Calculations on a neutral F vacancy (site 1 of 3) in BaTiF5 (C2/c) (42-atom cell) with PBEsol+U yield a cell spin magnetic moment of 7 μ_B and a largest on-site spin moment of 1.283 μ_B.
Calculations on cubic B₄As₃P (P-43m, cubic) with RPA@r2SCAN yield an E_f of -0.23 eV atom⁻¹.
Calculations on monoclinic In₅GaP₂Sb₄ (Cm, monoclinic) with vdW-DF3-opt2 yield a density of states N(E) averaged over approximately EF ± 0.4 eV of 0.072 states/eV per atom.
With rVV10, we obtain for monoclinic SnPt₂SSe₅ (Cm, monoclinic) a density of states N(E) averaged over approximately EF ± 0.4 eV of 0.158 states/eV per atom.